| Formula | Space group | Method | Result |
|---|---|---|---|
| NaBBr4 | Cmcm | AM05 | hole eff. mass (directional harmonic avg.) 2.210 m_e |
| MgHgSe2 | P3m1 | WC | formation energy per atom -0.77 eV per atom |